Calculated properties

According to r2SCAN+rVV10, a (0001) slab of bismuth selenide Bi<sub>3</sub>Se<sub>4</sub> (space group R-3m) has an E<sub>surf</sub> of 0.16 J m-2.
At the DFT (r2SCAN) level, rhombohedral LiNbO<sub>3</sub>(01-12) (space group R3c) shows an E<sub>surf</sub> of 0.89 J m-2.